- Li-doped zincblende ZnO (4.17% cation substitution) with charge-compensating vacancies on 2.08% of the O sites, stress-free, one quasi-random Zn46Li2O47 cell: r2SCAN+rVV10 (remark: not checked against measurements) a-axis lattice constant 4.542 Å
- reaction Hf(N(CH3)2)(NH3)(Cp)* → Hf(N(CH3)2)(NH2)(Cp)* + H* on Hf/N-terminated HfN(100): r2SCAN+rVV10//rev-vdW-DF2 (remark: the same calculation in rev-vdW-DF2 missed its lab check; the barrier may be too low, as DFT didn't follow the whole path) activation barrier relative to the adsorbed reactant 0.51 eV
- AlN, N-N pair (N_{i}–N_{i}), charge -1, spin 1/2, about C1 symmetry, nucleus: N with 1 N at 1.33 Å and 3 Al at 1.90 to 2.04 Å, part of the defect and with the most spin: r2SCAN on HSE06 geometries ¹⁴N nuclear quadrupole coupling constant -5.29 MHz, Voronoi spin population of the atom 0.462 electrons
- a-InGaO (In:Ga = 1:5), H atom (of a hydroxyl; nearest O at 0.969 and 2.23 Å; its O has Ga at 1.95 Å (which has 5 O), In at 2.20 Å (6 O)) at interstitial H (charge -1; as a hydroxyl; nearest metals Ga at 2.5 Å, In at 2.7 Å, Ga at 2.7 Å, Ga at 2.9 Å and Ga at 2.9 Å): HSE06 on r2SCAN geometries (remark: such values missed their lab check, which had only other elements; a learned potential made the glass; metals trap two of the electrons, and in HSE06 such forms are almost never as stable as charge +1) NQCC C_Q for ²H 0.282 MHz, asymmetry parameter η of the electric field gradient tensor 0.08
- an O vacancy with added 2 H near the interface of Al2O3 on As-terminated In0.5Ga0.5As(001), 1.0 Å into the amorphous Al2O3 from interface 1, the upper As-terminated (001) face of In0.5Ga0.5As against Al2O3: r²SCAN (remark: one site in one model; includes a wider rearrangement of the stack; not checked against measurements) defect passivation energy with a reservoir of H2 molecules and a mid-gap Fermi level in In0.5Ga0.5As (negative for an exothermic reaction) 0.12 eV
- W in Im-3m, free-standing 1.12 nm thick (110) film, 5 atomic layers, with 7 H atoms/nm² adsorbed in an ordered layer on the top face, 300 K, current along [1-1-1]: PBEsol on rescaled r2SCAN geometries (remark: not checked against measurements) Sharvin conductance per unit width with EF shifted by -0.2 eV 13.6 G₀/nm, Sharvin conductance per unit width with EF shifted by -0.1 eV 14.8 G₀/nm, Sharvin conductance per unit width with EF shifted by +0.1 eV 16.3 G₀/nm, Sharvin conductance per unit width with EF shifted by +0.2 eV 16.9 G₀/nm
- Mo diffusion along the Σ3(111)[1-10] symmetric tilt GB in fcc Ir: GGA-PBEsol (remark: the same calculation in r2SCAN missed its lab check) ΔE_sub of Mo relative to the most stable Mo state there 0.00 eV, excess energy of the Mo_Ir–V_Ir defect complex over the most favorable Mo state there 1.42 eV
- β-Ga2O3 in C2/m, monoclinic, Ge-Mg pair (GeGa–MgGa), in its lowest form at each charge: HSE (remark: not checked against measurements) change in defect formation energy at -1.5% volumetric strain under hydrostatic deformation, charge state 0 28 meV, change in defect formation energy at +1.5% volumetric strain under hydrostatic deformation, charge state 0 -32 meV, change in defect formation energy at -2% biaxial strain in the (001) plane for charge state 0 62 meV, change in defect formation energy at +2% biaxial strain in the (001) plane for charge state 0 -81 meV, ΔE^f (q = 0, σ ∥ [100], ε = -1%) 18 meV, ΔE^f (q = 0, σ ∥ [100], ε = +1%) -19 meV
- amorphous indium gallium zinc oxide with an atomic ratio of In:Ga:Zn = 5:1:3, O atom (bonded to 2 In and 2 Zn; 3.05 Å from the defect) at an O vacancy holding two H (charge +2; as one H on metal and a hydroxyl; the missing O was bonded to 2 In, 1 Ga and 1 Zn; nearest metals In at 2.2 Å, Zn at 2.2 Å, In at 2.3 Å, Ga at 2.3 Å and In at 3.4 Å): r²SCAN (remark: not checked against measurements; a learned potential made the glass; without the cell's charged background, about 0.2 eV higher per unit of positive charge; with the core hole its sign may differ) ΔEB(O 1s, initial state) with respect to the pristine-film O average 0.06 eV, O 1s binding energy shift in the initial-state approximation, relative to the same atom without the defect -0.01 eV
- tetragonal Mo5Si3 in I4/mcm, tetragonal, N-vacancy pair (N_{i}–V_{Mo}), vacancy on the 16k Mo site, in a hole beside the vacant site: PBEsol + defect scattering theory (remark: not checked against measurements) Δρ0,avg/c in the dilute limit 58.6 μΩ cm per at.%
- tetragonal HfSiO4 in I41/amd, tetragonal, Mn-for-Hf substitution (MnHf), charge -2, spin 5/2, about D2d symmetry, nucleus: Mn with 8 O at 2.17 to 2.42 Å, part of the defect and with the most spin: r2SCAN on HSE06 geometries Voronoi spin population of the atom 4.660 electrons
- gas-phase dissociation PCl2(hmds) → PCl2 + hmds, hmds: bis(trimethylsilyl)amido: r2SCAN-D4//ωB97X-D3(BJ) (remark: not checked against measurements) bond dissociation energy (BDE) at 0 K 3.33 eV
- an O vacancy near the interface of SiO2 on the polar faces of 4H-SiC (model 3), 3.8 Å into the amorphous SiO2 from interface 1, the Si face, (0001), of 4H-SiC against SiO2, at a site bonded to 2 Si, Fermi level at the VBM of 4H-SiC, against O2 molecules: r²SCAN (remark: one site in one model; includes a wider rearrangement of the stack; the carrier is trapped on other atoms nearby; its rebonding leaves an atom further out short of a bond; not checked against measurements) formation energy (q = +1) 5.50 eV
- gas-phase reaction Hf(MeCp)2(CH3)2 + SiH(NH2)3 → HfH(MeCp)2(CH3) + Si(CH3)(NH2)3, second reactant: a molecular model of a hydride on nitride; surface modeled: silicon nitride: ωB97X-D3(BJ) Hf-H bond length in the first product (bond formed by the reaction) 1.86 Å, Mayer bond order between the newly bonded Hf and H atoms in the first product 0.96, net atomic charge of Hf in the first product by Hirshfeld partitioning 0.47 e, Si-C bond length in the second product (bond formed by the reaction) 1.87 Å, second-product Mayer bond order for the newly created Si–C bond 1.12, q_Hirshfeld(Si) in product 2 0.45 e
- hexagonal La2O3 in P-3m1, Hf on La's site next to N on O's site, charge +3, at a 4-fold site of O, C1 symmetry: PBEsol at r2SCAN's lattice length of the defect's N-O bond 1.359 Å
- GaAs(110) (bare), band of the umbrella of CH3 bonded to N (mixed with the antisymmetric deformation of CH3 bonded to Si; 2 modes per cell) at the reacting site after the step SiMe3(NMe2) → SiMe3* + NMe2*, 1.4 nm² cell: r2SCAN+rVV10 (remark: the product may have lower forms) harmonic vibrational frequency (intensity-weighted average) 1430 cm^-1, ν̃_harm with H replaced by ²H 1072 cm^-1